Compound, Symmetry, Case, Method, Electronic density of states near the Fermi level (within about 0.2 eV) [states/eV per atom], Spin polarization near EF [%], Highest spin magnetic moment among all atomic sites [Bohr magnetons]
orthorhombic CoPt2, Cmcm, "(001) surface plane, 3.8 Å film", optPBE-vdW, 1.616, -51.56, 2.014